DFT results

When an O atom (bonded to 1 In and 3 Zn; 3.42 Å from the defect) at an O vacancy holding one H (charge +1; as H on metal; the missing O was bonded to 2 Ga and 1 Zn; nearest metals Ga at 1.7 Å, Zn at 1.8 Å, Ga at 2.8 Å, Zn at 3.4 Å and Ga at 3.7 Å) in low-density a-InGaZnO₄ (ρ = 5.24 g/cm³) is calculated with DFT-r2SCAN (remark: not checked against measurements; a learned potential made the glass; the structure isn't a minimum in HSE06; includes a lasting rearrangement of the glass; without the cell's charged background, about 0.2 eV higher per unit of positive charge; with the core hole its sign may differ), the initial-state oxygen 1s core-electron binding energy minus its mean value in the film without defects is 0.40 eV and the defect-induced initial-state shift in the O 1s binding energy of the same atom is 0.07 eV.